N on O's site next to N on O's site in cubic Y2O3 (space group Ia-3) (charge +2, spin 1, about C2 symmetry, nucleus: Y with 5 O at 2.17 to 2.28 Å and 1 N at 2.56 Å, 2.56 Å from the atom with the most spin, mean of 4 alike) was studied in DD-PBE0 on HSE06 geometries (remark: the isotropic part lacks core polarization), where its isotropic ⁸⁹Y hyperfine coupling a equals -9.55 MHz and its axial ⁸⁹Y hyperfine coupling b (A∥ = a + 2b) equals -1.33 MHz.
Within r2SCAN on HSE06 geometries, Hf-site Y adjacent to interstitial H in monoclinic hafnia (charge +1, spin 1/2, about C1 symmetry, nucleus: Y with 7 O at 2.16 to 2.39 Å, part of the defect, 2.39 Å from the atom with the most spin) (remark: the isotropic part lacks core polarization) is found to have an isotropic ⁸⁹Y hyperfine coupling a of 2.60 MHz and an axial ⁸⁹Y hyperfine coupling b (A∥ = a + 2b) of -0.10 MHz.
Within PBEsol on HSE06 geometries, O-site N adjacent to Ge-site Y in alpha-quartz germania (space group P3121) (charge +1, spin 1/2, about C1 symmetry, nucleus: Y with 5 O at 2.05 to 2.81 Å and 1 N at 2.37 Å, part of the defect, 2.37 Å from the atom with the most spin) (remark: a lower, rearranged state exists; the isotropic part lacks core polarization) is found to have an isotropic ⁸⁹Y hyperfine coupling a of 5.33 MHz and an axial ⁸⁹Y hyperfine coupling b (A∥ = a + 2b) of -0.85 MHz.
Al-site Y adjacent to an Al vacancy defect in α-aluminum oxide (space group R-3c) (charge 0, spin 1/2, about C1 symmetry, nucleus: Y with 7 O at 2.09 to 2.83 Å, part of the defect, 7.11 Å from the atom with the most spin) was studied in r2SCAN on HSE06 geometries (remark: a lower, rearranged state exists; the isotropic part lacks core polarization), where its isotropic ⁸⁹Y hyperfine coupling a equals -0.02 MHz and its axial ⁸⁹Y hyperfine coupling b (A∥ = a + 2b) equals -0.05 MHz.
Within DFT-HSE06, Al-site Y adjacent to Al-site Y in w-aluminum nitride (charge -1, spin 1/2, about Cs symmetry, nucleus: Y with 5 N at 2.15 to 3.03 Å, part of the defect and with the most spin, mean of 2 alike) (remark: hardly checked against measurements for such a metal; the orbital term is left out, and may be large; the isotropic part lacks core polarization) is found to have an isotropic ⁸⁹Y hyperfine coupling a of -48.9 MHz and an axial ⁸⁹Y hyperfine coupling b (A∥ = a + 2b) of -11.0 MHz.